DFT results

1. H–Si(100)(2×1) with one Si–H bond per dimer atom, C atom (in C13H17HfO; bonded to 3 H and C; 3.8 Å above the adsorbate-free surface's top heavy atom) of the adsorbed product of the step Si-H* + Hf(MeCp)2Me(OMe) → Si-Hf(MeCp)2(OMe)* + CH4, θ = 0.85 nm⁻²: HSE06 ΔSCF on r²SCAN+rVV10 geometries (remark: its lab check passed, but had no case like this; the product may have lower forms) C 1s XPS binding energy referred to the vacuum level of the surface before adsorption and calibrated to a single measured peak 290.16 eV
2. H solute at the Σ3 (112)[1-10] STGB in fcc Rh, one solute per 0.71 nm² of boundary area: RPBE (remark: only its sign in r2SCAN was checked against measurements) Rice-Wang change in work of separation per solute atom, solute at its most stable site on either fracture surface (negative if embrittling) -0.57 eV
3. CH<sub>2</sub>C(CH<sub>2</sub>)OH(ads) → CH<sub>2</sub>C(CH)OH(ads) + H(ads) on the Ir(111) surface: rev-vdW-DF2 (remark: this method missed its lab check) E<sub>a</sub> from the adsorbed reactant 0.58 eV
4. AlH<sub>2</sub>F* -> AlH<sub>2</sub>* + F* on γ-TiAl(110) with Al termination: optB88-vdW//rev-vdW-DF2 (remark: the same calculation in rev-vdW-DF2 missed its lab check) E<sub>a</sub>,app (from the gas-phase reactant) -1.36 eV
5. neutral O atom interacting with a neutral Kr atom in vacuum, lowest electronic state found, relative to the separated-atom limit: scalar-relativistic PBE0 (remark: not checked against measurements) interaction potential at an internuclear distance of 2.8 Å 0.027 eV
6. Ta(NH)F* → TaF* + NH* on the N-terminated ε-TaN(10-11) surface: RPBE//rev-vdW-DF2 (remark: this method puts whole depositions too far uphill) reaction energy for separately adsorbed reactants and products 0.30 eV
7. Cl⁻ + CH<sub>2</sub>I⁺ ion-pair channel of gas-phase CH<sub>2</sub>ClI under electron impact: B2GP-PLYP-D3(BJ)//ωB97X-D3(BJ) (remark: not checked against measurements) 0 K thermochemical threshold energy 8.07 eV
8. amorphous SiO<sub>2</sub> after drying, with 1.4 free OH/nm² and exposed, strained Si centers, O atom (in C5H9O2; bonded to C; accepting an H bond from O) of reacted tBuCOOH (split into C5H9O2 (on Si) and H (on O)), θ = 0.69 nm⁻²: PBEsol ΔSCF on r²SCAN+rVV10 geometries (remark: not checked against measurements; one small patch, and a learned potential made the glass; the surface is metastable, as it has a lower form; other products may be lower) core-level O 1s binding-energy shift (relative to O bonded to C in gaseous tBuCOOH) 0.15 eV
9. gas-phase reaction V(OEt)4 → V(OEt)3 + OEt: PBE0-D3(BJ) V-O bond distance to the departing ligand in the reactant complex 1.786 Å, total WMBO to the leaving ligand 0.90, relaxed force constant of the breaking bond 366 N/m, sum of Bader atomic charges over the leaving ligand in the reactant -0.55 e, non-ZPE-corrected dissociation energy to fragments in their unrelaxed geometries 401 kJ/mol
10. neutral P atom interacting with a neutral Rh atom in vacuum, lowest state found, impact parameter b = 0, vs. E<sub>cm</sub>: scalar-relativistic MP2 (remark: not checked against measurements; far from CCSD(T), as second order isn't enough) internuclear separation at closest approach for E = 1 eV 1.540 Å, internuclear separation at closest approach for E = 3 eV 1.494 Å
11. amorphous HfO<sub>2</sub>/amorphous Al<sub>2</sub>O<sub>3</sub> heterostructure, Hf atom (bonded to 6 O at 2.02 to 2.54 Å; 2.1 Å from the defect's centre; 4.7 Å into the amorphous HfO2 from the interface) at an O vacancy (charge +1; spin moment 1 μB; 3.1 Å into the amorphous HfO2 from the interface) in a stack: PBEsol ΔSCF on HSE06 geometries (remark: atoms' shifts narrowly missed their lab check; one small model of the interface; includes a move of the unpaired electrons, which photoemission may not show; the frozen core made Hf's shifts 21% too large in test molecules) Hf 4f final-state shift, referenced to the mean peak position in the interior of the pristine amorphous HfO<sub>2</sub> -0.27 eV
12. gaseous diethoxy(methyl)silane (SiHMe(OEt)2), Si atom (bonded to H, 2 O and C), isolated-molecule calculation: r²SCAN on r²SCAN+rVV10 geometries net Bader charge of the silicon atom in the ground state 2.97 e, Si Bader charge (core-hole state, incl. hole charge) 2.62 e